Calculations on Y₃Au₂Ag intermetallic [P4/mmm] with PET-MAD-S 1.6 (machine-learned potential) yield a bulk modulus K of 75 GPa.

With LDA, we obtain for Cd₂PbSSe₂ [P3m1] a bulk modulus K of 73 GPa.

With PET-OMat-S (machine-learned potential), we obtain for Ru₂TiAl₃ intermetallic [Amm2] a bulk modulus K of 154 GPa.

Calculations on calcium scandium boride (CaScB₄) [P6/mmm] with HSE06 yield a bulk modulus K of 159 GPa.

With MACE-MPA-0+D3(BJ) (machine-learned potential), we obtain for Y2AlGaO6 [P21/c] a bulk modulus K of 193 GPa.

Calculations on In₂BNAs₂ [P3m1] with PBEsol yield a bulk modulus K of 81 GPa.

With PET-OMAD-S (machine-learned potential), we obtain for gold gallium antimonide (Au₂GaSb) [R3̄m] (remark: doubtful: it relaxed to a cell whose proportions differ from the given one's by over 8%) a bulk modulus K of 102 GPa.

With PBEsol, we obtain for TiNbRu₃Al intermetallic [Amm2] a bulk modulus K of 240 GPa.

Calculations on TiHfNS [P3̄m1] with PBEsol yield a bulk modulus K of 193 GPa.

With PBEsol, we obtain for sodium bismuth hafnium oxide (NaBiHf₂O₆) [R3] a bulk modulus K of 123 GPa.

Calculations on GaIn₅As₂Sb₄ [C2] with SOGGA yield a bulk modulus K of 49 GPa.

Calculations on copper zirconium phosphide (Cu₂ZrP₂) [P3̄m1] with PET-OMAD-S (machine-learned potential) yield a bulk modulus K of 130 GPa.

Calculations on Sc₂Cu₂Zn intermetallic [Immm] with MACE-MPA-0 (machine-learned potential) yield a bulk modulus K of 83 GPa.

Calculations on Ta8Ni3C [P422] with PBEsol yield a bulk modulus K of 244 GPa.

Calculations on rubidium platinum oxide (Rb₂PtO₂) [Immm] with PBEsol yield a bulk modulus K of 61 GPa.

Calculations on Zr₃Mn₂Pd intermetallic [P4/mmm] with SevenNet-0 (machine-learned potential) yield a bulk modulus K of 176 GPa.

With SevenNet-0 (machine-learned potential), we obtain for PbSnMg₆NF [F4̄3m] a bulk modulus K of 59 GPa.

Calculations on yttrium nickel indium silicide (YNiInSi₂) [I4̄m2] with MACE-MPA-0 (machine-learned potential) yield a bulk modulus K of 101 GPa.

With PET-OMAD-S (machine-learned potential), we obtain for Tl₅Br₃I₂ [C2/m] a bulk modulus K of 16 GPa.

With r2SCAN, we obtain for Al₂B₃N₄P [Imm2] a bulk modulus K of 243 GPa.

Calculations on CdSrAsI [R3̄m] with rVV10 yield a bulk modulus K of 26 GPa.

With PBEsol, we obtain for Sc₂ZrTiAg₈ intermetallic [I4/mmm] a bulk modulus K of 117 GPa.

With MACE-MPA-0 (machine-learned potential), we obtain for CuCs₄KO₂Se [P4/mmm] a bulk modulus K of 21 GPa.

With rVV10, we obtain for Ca₂O₂BrCl [C2/m] a bulk modulus K of 31 GPa.

With PBEsol, we obtain for MgHfIrZn intermetallic [F4̄3m] a bulk modulus K of 145 GPa.

Calculations on Ra3SrO4 [Cmmm] with PET-MAD-S 1.6 (machine-learned potential) yield a bulk modulus K of 72 GPa.

Calculations on scandium nickel germanide (ScNiGe) [P6̄2m] with PBEsol yield a bulk modulus K of 136 GPa.

Calculations on InAl2NAs2 [Imm2] with PBEsol yield a bulk modulus K of 87 GPa.

Calculations on MgCd₃In₂Bi₂ intermetallic [Fmmm] with PBEsol yield a bulk modulus K of 49 GPa.

With HISS, we obtain for Y2In2GaN5 [R-3m] a bulk modulus K of 203 GPa.

Calculations on Pb₂Cd₂SeS₃ [C2] with PET-MAD-S 1.6 (machine-learned potential) yield a bulk modulus K of 53 GPa.

With MACE-MPA-0 (machine-learned potential), we obtain for scandium vanadium nitride (ScV₂N₂) [Immm] a bulk modulus K of 169 GPa.